[RPBE on rescaled r²SCAN geometries] cubic Pt [Fm-3m], mode I cleavage on (100), cut across the 1.97 Å interlayer gap (remark: not checked against measurements): relaxed work of separation W_sep in the 1×1 surface cell (both surfaces combined) = 3.25 J/m2, rigid W_sep (both faces together, unrelaxed) = 3.29 J/m2, maximum traction under rigid separation (estimated at the r2SCAN peak-traction opening) = 25.8 GPa
[scalar-relativistic r²SCAN] single gas-phase pair of neutral Mg and Pt atoms, unrestricted formalism, lowest electronic state obtained: net number of unpaired electrons at 1.5 Å = 0.00, net number of unpaired electrons at 1.6 Å = 0.00, net number of unpaired electrons at 1.8 Å = 0.00, net number of unpaired electrons at 2 Å = 0.00
[r²SCAN+rVV10] otherwise H-covered Si(110), reaction SiH3CH3(g) → SiH2CH3* + H* (dissociative adsorption) at two bonded surface atoms (bare Ge and bare Ge), 1.25 nm² cell (remark: not checked against measurements): energy of adsorption before reaction, with negative values for bound states = -0.44 eV, reaction energy relative to the separated reactants = -1.79 eV
[RPBE//rev-vdW-DF2] scission of surface-bound CCCHCHCC into surface-bound CCHCHCC and a carbon adatom on Mo(321) (remark: not checked against measurements): reaction energy E_rxn, non-interacting separate adsorbates = 0.01 eV
[rev-vdW-DF2] HCO* on W(110) (remark: this method missed its lab check): formation energy (gas-phase references: CH4, H2O, H2) = 0.00 eV
[r²SCAN+rVV10] a single Mo adatom on Cu(111) with Sb in a quarter of its top layer (remark: functionals disagree on its spin; the added element's arrangement is assumed): adatom–Cu bond length (shortest) at the lowest-barrier diffusion transition state = 2.46 angstrom, vertical distance above the clean surface's outermost atom at the saddle of the minimum-barrier hop = 1.46 angstrom, Bader charge at the saddle point of the lowest-barrier hop = 0.48 e, adatom spin moment magnitude (Hirshfeld) at the lowest-barrier hopping saddle point = 3.80 μ_B
[transition-state theory with Eckart tunneling on r²SCAN-D4//ωB97X-D3(BJ)] the gas-phase ligand exchange Ir(acac)(cod) + SiH2Cl2 → Ir(cod)Cl + SiH2ClOC(CH3)(CHC(CH3)(O)), acac: acetylacetonate, cod: 1,5-cyclooctadiene (remark: not checked against measurements): log10 of the high-pressure-limit rate constant (cm³ molecule⁻¹ s⁻¹) at 100 °C = -25.1, log10 of the high-pressure-limit rate constant (cm³ molecule⁻¹ s⁻¹) at 200 °C = -23.2, log10 of the high-pressure-limit rate constant (cm³ molecule⁻¹ s⁻¹) at 300 °C = -21.9, log10 of the high-pressure-limit rate constant (cm³ molecule⁻¹ s⁻¹) at 400 °C = -20.9
[rev-vdW-DF2//r²SCAN+rVV10] AlN(10-10), with one NH2 on each top Al and one H on each top N, after replacing 4.3 NH2 per nm² by Cl, reaction NH2(surface) + 1/2 Cl2(g) → Cl(surface) + 1/2 N2(g) + H2(g), simulation cell with a 0.93 nm² cross-section parallel to the surface (remark: not checked against measurements): integral reaction energy at this coverage, averaged from zero coverage = -0.96 eV
[optB88-vdW//rev-vdW-DF2] CH3CH(CH2)CH3 group transfer from adsorbed Al(CH3CH(CH2)CH3)(CH3) to the Al-terminated Al3Ta(110) surface leaving adsorbed Al(CH3) (remark: this method puts whole depositions too far uphill): reaction energy E_rxn, non-interacting separate adsorbates = 0.22 eV
[HSE] polar Pca2₁ phase of Hf0.5Zr0.5O2 with 6.25 cat.% Ca and compensating vacancies on 3.12% of O sites, 0 GPa, Hf15Zr15Ca2O62 quasirandom supercell, single configuration (remark: not checked against measurements): ε∞ (mean) = 4.42
[DD-PBE0 on HSE06 geometries] 4H-SiC, chromium incorporated on the silicon sublattice (Cr(Si)), 4H polytype, charge -2, spin 2, on the quasi-cubic site of Si, about C3v symmetry, nucleus: C with 4 Si at 1.86 to 1.90 Å, 4.78 Å from the atom with the most spin, mean of 6 alike: A_iso(¹³C) = 3.98 MHz, axial component b of the carbon-13 hyperfine tensor (A∥ = a + 2b) = 0.38 MHz, N↑ − N↓ in the atom's Voronoi cell = 0.011 electrons
[r²SCAN + T-matrix and Boltzmann transport] diamond (C), substitutional germanium (Ge(C)), neutral point defects, number density 1·10²⁰ cm⁻³ (remark: this method missed its lab check): mean inverse phonon lifetime at 4 THz from the defect mass difference alone = 1.5 ns⁻¹, mean inverse phonon lifetime at 6 THz from the defect mass difference alone = 13 ns⁻¹, mean inverse phonon lifetime at 8 THz from the defect mass difference alone = 130 ns⁻¹, mean inverse phonon lifetime at 12 THz from the defect mass difference alone = 240 ns⁻¹, mean inverse phonon lifetime at 16 THz from the defect mass difference alone = 74 ns⁻¹, mean inverse phonon lifetime at 24 THz from the defect mass difference alone = 75 ns⁻¹